Simulation summary

Within AM05, scandium tantalate (ScTaO4) in P-4m2 is found to have a calculated energy gap of 2.5 eV.
Within HSE03, a sheet of W3Se4 is found to have a calculated energy gap of 0.0 eV.